* gallium mononitride in No. 160: HSE06 hybrid DFT κL along the highest-κL direction (BTE, HSE06, 300 K) 194.04 W m⁻¹ K⁻¹, increase in lattice thermal conductivity on isotopic purification at 300 K (HSE06) 37.0 %
* Sr3TeO6 in P21/c, temperature: 300: HSE06 hybrid DFT κL along the highest-κL direction (BTE, HSE06, 300 K) 2.17 W m⁻¹ K⁻¹, directionally averaged lattice thermal conductivity κL of the isotopically pure crystal at 300 K from the HSE06 phonon BTE 2.02 W m⁻¹ K⁻¹, 4ph share of the total scattering rate of heat-carrying phonons at 300 K (HSE06 phonon BTE) 16.7 %, mean free path above which phonons carry half of the heat at 300 K (Boltzmann transport, HSE06) 18.6 nm, 300 K lattice thermal conductivity (LTC) along a from the Peierls–Boltzmann equation using HSE06 1.95 W m⁻¹ K⁻¹, lattice contribution to the thermal conductivity along b at 300 K (Boltzmann transport, HSE06 hybrid functional) 1.94 W m⁻¹ K⁻¹
* Lu₂WO₆ in No. 13, temperature: 300: HSE06 hybrid DFT κL along the highest-κL direction (BTE, HSE06, 300 K) 5.20 W m⁻¹ K⁻¹, directionally averaged lattice thermal conductivity κL of the isotopically pure crystal at 300 K from the HSE06 phonon BTE 4.60 W m⁻¹ K⁻¹, 4ph share of the total scattering rate of heat-carrying phonons at 300 K (HSE06 phonon BTE) 4.8 %, mean free path above which phonons carry half of the heat at 300 K (Boltzmann transport, HSE06) 48.8 nm, 300 K lattice thermal conductivity (LTC) along a from the Peierls–Boltzmann equation using HSE06 4.43 W m⁻¹ K⁻¹, lattice contribution to the thermal conductivity along b at 300 K (Boltzmann transport, HSE06 hybrid functional) 5.20 W m⁻¹ K⁻¹
* CuBe₂BS₄ in No. 31: HSE06 hybrid DFT κL along the highest-κL direction (BTE, HSE06, 300 K) 19.24 W m⁻¹ K⁻¹
* HgAl₂SiAs₄ in No. 31, temperature: 300, grain: 50: HSE06 hybrid DFT κL along the highest-κL direction (BTE, HSE06, 300 K) 6.86 W m⁻¹ K⁻¹, directionally averaged lattice thermal conductivity κL of the isotopically pure crystal at 300 K from the HSE06 phonon BTE 6.35 W m⁻¹ K⁻¹, 4ph share of the total scattering rate of heat-carrying phonons at 300 K (HSE06 phonon BTE) 13.3 %, mean free path above which phonons carry half of the heat at 300 K (Boltzmann transport, HSE06) 185.6 nm, 300 K lattice thermal conductivity (LTC) along a from the Peierls–Boltzmann equation using HSE06 6.72 W m⁻¹ K⁻¹, lattice contribution to the thermal conductivity along b at 300 K (Boltzmann transport, HSE06 hybrid functional) 5.36 W m⁻¹ K⁻¹
* zinc tantalate in No. 60: HSE06 hybrid DFT κL along the highest-κL direction (BTE, HSE06, 300 K) 3.91 W m⁻¹ K⁻¹
* LaRh₃O₆ in No. 12, temperature: 300: HSE06 hybrid DFT κL along the highest-κL direction (BTE, HSE06, 300 K) 36.29 W m⁻¹ K⁻¹, directionally averaged lattice thermal conductivity κL of the isotopically pure crystal at 300 K from the HSE06 phonon BTE 23.06 W m⁻¹ K⁻¹, 4ph share of the total scattering rate of heat-carrying phonons at 300 K (HSE06 phonon BTE) 4.3 %, mean free path above which phonons carry half of the heat at 300 K (Boltzmann transport, HSE06) 31.8 nm, 300 K lattice thermal conductivity (LTC) along a from the Peierls–Boltzmann equation using HSE06 36.28 W m⁻¹ K⁻¹, lattice contribution to the thermal conductivity along b at 300 K (Boltzmann transport, HSE06 hybrid functional) 25.12 W m⁻¹ K⁻¹
* Ca₂ZnSiTe in No. 194, temperature: 300: HSE06 hybrid DFT (remark: k-mesh untested) κL along the highest-κL direction (BTE, HSE06, 300 K) 4.04 W m⁻¹ K⁻¹, directionally averaged lattice thermal conductivity κL of the isotopically pure crystal at 300 K from the HSE06 phonon BTE 3.79 W m⁻¹ K⁻¹, 300 K lattice thermal conductivity (LTC) along a from the Peierls–Boltzmann equation using HSE06 4.04 W m⁻¹ K⁻¹, lattice contribution to the thermal conductivity along b at 300 K (Boltzmann transport, HSE06 hybrid functional) 4.04 W m⁻¹ K⁻¹, κL,c (300 K, BTE, HSE06) 2.90 W m⁻¹ K⁻¹
* TlIr₃Sb₂Te₆ in No. 12, temperature: 300: HSE06 hybrid DFT (remark: k-mesh untested) κL along the highest-κL direction (BTE, HSE06, 300 K) 4.90 W m⁻¹ K⁻¹, directionally averaged lattice thermal conductivity κL of the isotopically pure crystal at 300 K from the HSE06 phonon BTE 2.34 W m⁻¹ K⁻¹, 300 K lattice thermal conductivity (LTC) along a from the Peierls–Boltzmann equation using HSE06 0.63 W m⁻¹ K⁻¹, lattice contribution to the thermal conductivity along b at 300 K (Boltzmann transport, HSE06 hybrid functional) 4.90 W m⁻¹ K⁻¹, κL,c (300 K, BTE, HSE06) 1.19 W m⁻¹ K⁻¹
* β-diboron trioxide in No. 36, temperature: 300: HSE06 hybrid DFT κL along the highest-κL direction (BTE, HSE06, 300 K) 127.38 W m⁻¹ K⁻¹, directionally averaged lattice thermal conductivity κL of the isotopically pure crystal at 300 K from the HSE06 phonon BTE 123.67 W m⁻¹ K⁻¹, 4ph share of the total scattering rate of heat-carrying phonons at 300 K (HSE06 phonon BTE) 2.3 %, mean free path above which phonons carry half of the heat at 300 K (Boltzmann transport, HSE06) 182.5 nm, 300 K lattice thermal conductivity (LTC) along a from the Peierls–Boltzmann equation using HSE06 127.38 W m⁻¹ K⁻¹, lattice contribution to the thermal conductivity along b at 300 K (Boltzmann transport, HSE06 hybrid functional) 108.63 W m⁻¹ K⁻¹ [measured: B2O3 (amorphous): thermal conductivity = 0.52 W/(m K) (298 K, hot-wire)]
* MgAlPS in No. 156, temperature: 300: HSE06 hybrid DFT κL along the highest-κL direction (BTE, HSE06, 300 K) 44.91 W m⁻¹ K⁻¹, directionally averaged lattice thermal conductivity κL of the isotopically pure crystal at 300 K from the HSE06 phonon BTE 41.70 W m⁻¹ K⁻¹, 4ph share of the total scattering rate of heat-carrying phonons at 300 K (HSE06 phonon BTE) 10.8 %, mean free path above which phonons carry half of the heat at 300 K (Boltzmann transport, HSE06) 91.0 nm, 300 K lattice thermal conductivity (LTC) along a from the Peierls–Boltzmann equation using HSE06 44.91 W m⁻¹ K⁻¹, lattice contribution to the thermal conductivity along b at 300 K (Boltzmann transport, HSE06 hybrid functional) 44.91 W m⁻¹ K⁻¹
* Cs₂RbGaOS₂ in No. 14: HSE06 hybrid DFT κL along the highest-κL direction (BTE, HSE06, 300 K) 0.34 W m⁻¹ K⁻¹